Computed values

LAK on r²SCAN geometries gives an O atom (bonded to 1 In, 1 Ga and 2 Zn; 3.92 Å from the defect) at interstitial H (charge -1; as H on metal; nearest metals In at 1.9 Å, Ga at 2.0 Å, Ga at 2.1 Å, Ga at 2.8 Å and Zn at 3.4 Å) in non-crystalline In–Ga–Zn oxide with [In]:[Ga]:[Zn] = 4:2:3 (remark: such values missed their lab check; a learned potential made the glass; usually not the lowest form at this charge) a ¹⁷O quadrupolar coupling constant C_Q of -2.03 MHz.
LAK on r²SCAN geometries gives an O atom (bonded to 3 In; to 4 In without the defect; 1.56 Å from the defect) at interstitial H (charge -1; as a hydroxyl; nearest metals In at 2.4 Å, In at 2.5 Å, In at 2.6 Å, In at 2.8 Å and In at 3.1 Å) in a-In2O3 (remark: such values missed their lab check; a learned potential made the glass; the structure isn't a minimum in HSE06; metals trap two of the electrons, and in HSE06 such forms are almost never as stable as charge +1; includes a lasting rearrangement of the glass) a ¹⁷O quadrupolar coupling constant C_Q of 2.69 MHz.
LAK on r²SCAN geometries predicts that an O atom (bonded to 3 In; to 4 In without the defect; 2.78 Å from the defect) at an O vacancy holding one H (charge +1; as H on metal; the missing O was bonded to 2 In and 2 Zn; nearest metals Zn at 1.8 Å, Zn at 2.3 Å, In at 2.5 Å, In at 2.6 Å and Zn at 2.8 Å) in amorphous InZnO_x (In/Zn = 1/3) (remark: such values missed their lab check; a learned potential made the glass) has a ¹⁷O quadrupolar coupling constant C_Q of 3.85 MHz.
r²SCAN predicts that an O atom (bonded to 1 In, 1 Ga and 1 Zn; 3.42 Å from the defect) at interstitial H (charge -1; as H on metal; nearest metals Zn at 1.7 Å, In at 1.9 Å, In at 3.4 Å, Zn at 3.5 Å and Ga at 3.5 Å) in amorphous InGaZnO4 of low density (4.75 g/cm³) (remark: such values missed their lab check; a learned potential made the glass; usually not the lowest form at this charge; includes a lasting rearrangement of the glass) has a ¹⁷O quadrupolar coupling constant C_Q of 4.66 MHz and a quadrupolar asymmetry parameter ηQ of 0.61.